In₃Sb₃Sc₁₀ [#189], neutral missing antimony atom, 32 atoms per supercell / rMS-RPBEl / density of states within about 0.4 eV of the Fermi level: 0.846 states/eV per atom
delta-Al₃Ni₂, molybdenum dopant on a nickel site, 1/12 substitution / HSE06 / density of states within about 0.4 eV of the Fermi level: 0.273 states/eV per atom
Ga₂SnTi₅ [#69], indium dopant on a tin site, 1/4 substitution / r2SCAN / density of states within about 0.4 eV of the Fermi level: 1.178 states/eV per atom
Ta2Se [P4/nmm], Ge substituting for Ta (13-fold site), 12.5% Ge / r2SCAN / density of states within about 0.4 eV of the Fermi level: 0.488 states/eV per atom
Ge₂Mg₃Y₂ [#2] / HSE06 / density of states within about 0.4 eV of the Fermi level: 0.410 states/eV per atom
Pt₂Si [#157], lead dopant on a silicon site (9-fold site), 1/9 substitution / MS0 / density of states within about 0.4 eV of the Fermi level: 0.188 states/eV per atom
Si5C [P2/m], Ga substituting for Si (site 3 of 5), 1 in 20 / PBEsol / density of states within about 0.4 eV of the Fermi level: 0.200 states/eV per atom
AgIn₁₂Mg₃ [#123] / HSE06 / density of states within about 0.4 eV of the Fermi level: 0.346 states/eV per atom
GeSi₃W₂ [#11], neutral missing tungsten atom (next to 2 Ge and 8 Si), 24 atoms per supercell / HSE06 / density of states within about 0.4 eV of the Fermi level: 0.107 states/eV per atom
C₄Hf₃V [#221] / HSE06 / density of states within about 0.4 eV of the Fermi level: 0.243 states/eV per atom
BCaCo₂P [#107] / HSE06 / density of states within about 0.4 eV of the Fermi level: 0.218 states/eV per atom
L10 AuCu, silicon dopant on a gold site, 1/16 substitution / LDA / density of states within about 0.4 eV of the Fermi level: 0.294 states/eV per atom